{"formula": "IrMo2O8Ru", "sg": "P2/m", "xc": "r²SCAN", "remark": "doubtful: two programs disagree under PBEsol", "energy relative to the composition-weighted average of Ru3IrO8 and Mo3IrO8 in their P2/m forms [meV per atom]": 8.973}
{"formula": "rock-salt BaO (001)", "sg": "Fm-3m", "case": "8.4 Å slab", "xc": "HSE06@PBE", "valence band maximum below the vacuum level [eV]": 4.24, "lab value": "BaO (Fm-3m): ionisation energy = 5 eV (photoemission threshold)"}
{"formula": "GeMgN4Pb2", "sg": "I-4", "case": "substitutional Ag impurity at the Ge site, 1 in every 4 substituted", "xc": "PET-OMat-S (machine-learned potential)", "ΔE_sub [eV]": 3.42}
{"formula": "As2Ga2In3P3 (11-20)", "sg": "R3m", "case": "4.1 Å slab", "xc": "r²SCAN", "conduction band minimum below the vacuum level [eV]": 3.59}